Calculated properties

When Al(CH3O)I(ads) → Al(CH3O)(ads) + I(ads) on Al-terminated D023-ZrAl3(110) is calculated with harmonic transition-state theory on rev-vdW-DF2 (remark: this method missed its lab check on barriers), the decadic logarithm of the forward rate coefficient in s⁻¹ at 200 °C is 7.8, the decadic logarithm of the forward rate coefficient in s⁻¹ at 300 °C is 8.6, the decadic logarithm of the forward rate coefficient in s⁻¹ at 400 °C is 9.2 and the log10 of the reverse rate constant in s⁻¹ at 300 °C, per site at unit coverages is 11.6.
When the etch step (*O)3Si(OH) + H2O(g) → (*O)2Si(OH)2 + *OH (H2O breaking the Si-O back bond) on amorphous SiO2 with 1.4 free OH per nm² (at the Si that starts bonded to O at 1.62, O at 1.63, O at 1.65 and O at 1.66 Å, whose 1.66 Å bond breaks, 1.45 nm² cell) is calculated with r2SCAN+rVV10 (remark: one patch of a glass that a learned potential made; one site of one small amorphous model; the surface is metastable, as it has a lower form; charges from the smooth valence density), the total Bader charge Q of the gas-derived atoms in the adsorbed-product structure is -0.12 e.
We ran r2SCAN on migration of the Cl interstitial in TiAl (titanium monoaluminide) (space group P4/mmm) (remark: not checked against measurements; run without spin, though r2SCAN would give the crystal moments) and found that its classical energy barrier to three-dimensional migration (no ZPE) is 1.71 eV and its zero-point-corrected energy barrier to three-dimensional migration is 1.69 eV.
We ran r2SCAN+rVV10//rev-vdW-DF2 on the reaction H2O* + O* → 2 OH* on Al/Co-terminated CoAl(110) precovered with 13.2 O per nm² (0.91 nm² cell) (remark: not checked against measurements; the surface itself rearranges; the energy of spin polarization is rev-vdW-DF2's; the layer rearranges into a higher form than its reference, and a lower one may exist; an adsorbed state may be short-lived; may include a further rebuilding of the surface; the slab's lower magnetic state isn't used) and found that its ΔE of reaction with adsorbates at infinite separation is -2.19 eV.
When an O atom (bonded to 1 In and 2 Ga; 3.80 Å from the defect) at an O vacancy (charge +2; the missing O was bonded to 1 In, 1 Ga and 1 Zn; nearest metals Zn at 1.7 Å, Ga at 1.9 Å, In at 2.3 Å, Ga at 3.5 Å and Ga at 3.8 Å) in amorphous indium gallium zinc oxide with an atomic ratio of In:Ga:Zn = 2:3:1 is calculated with r2SCAN (remark: such values missed their lab check; a learned potential made the glass; the sign means little, as η is near 1), the C_Q (e²qQ/h) of ¹⁷O is -5.53 MHz and the electric-field-gradient (EFG) asymmetry η is 0.94.
When 2H-WS2 (P63/mmc) with a substitutional Cl_S density of 3.7×10²⁰ cm⁻³ (1% of the S sublattice) (no SOC, bulk layered, periodic neutral dopants at the undoped r2SCAN+rVV10 lattice constants, m site) is calculated with TASK on r2SCAN+rVV10 geometries (remark: not checked against measurements; another form is close in energy, and other methods may prefer it), the net magnetic moment per dopant is 1 Bohr magnetons, the local magnetic moment of Cl is 0.07 Bohr magnetons and the contribution of Cl's neighbours to the magnetic moment is 0.79 Bohr magnetons.
We ran HSE06 on r2SCAN geometries on an In atom (bonded to 5 O; 3.01 Å from the defect) at interstitial H (charge -1; as H on metal; nearest metals In at 1.9 Å, Zn at 2.0 Å, In at 2.2 Å, In at 3.0 Å and In at 3.4 Å) in amorphous In-Zn oxide (In:Zn = 1:1) (remark: such values missed their lab check, which had only other elements; a learned potential made the glass; usually not the lowest form at this charge; includes a lasting rearrangement of the glass; the sign means little, as η is near 1) and found that its nuclear quadrupole interaction constant C_Q(¹¹⁵In) is -118 MHz.
When a Zn atom (bonded to 4 O; 3.43 Å from the defect) at interstitial H (charge +1; as a hydroxyl; nearest metals Zn at 2.2 Å, Ga at 2.3 Å, Zn at 2.4 Å, Zn at 2.6 Å and Ga at 2.6 Å) in a-Ga-Zn-O (cation ratio Ga:Zn = 1:1) is calculated with HSE06 on r2SCAN geometries (remark: such values missed their lab check; a learned potential made the glass), the C_Q (e²qQ/h) of ⁶⁷Zn is -19.4 MHz.
When a Sn monomer on Nb(110) is calculated with r2SCAN+rVV10 (remark: this method missed its lab check on barriers), the lowest hopping diffusion barrier is 0.261 eV.
We ran PBEsol on perovskite BaZrO3 with 1 Al and 1 Nb both substituting for Zr per 8 formula units (lowest arrangement found, stress-free, space group Pm-3m, pseudocubic axes a ≤ b ≤ c, single domain at 0 K and fixed strain) (remark: not checked against measurements; its symmetry isn't settled) and found that its large-signal permittivity along c over ±1 MV/cm is 77.7, its polarization change ΔP along c under an applied field of 1 MV/cm is 6.79 μC/cm2 and its energy stored per unit volume in a 1 MV/cm field parallel to c is 3.05 J/cm³.
We ran HSE06 on Nb at the B position in cubic boron monophosphide (remark: a charge may not be stable) and found that its zero-phonon energy for electron capture at a centre of charge +1 is 1.35 eV.
We ran PW6B95-D3(BJ)//ωB97X-D3(BJ) on the gas-phase ligand transfer Pt(CH3)2(1,5-cod) + Al(CH3)2Cl → Pt(CH3)(1,5-cod)Cl + Al(CH3)3 (cod: 1,5-cyclooctadiene) (remark: not checked against measurements) and found that its ΔrH(298 K) is 49.3 kJ/mol.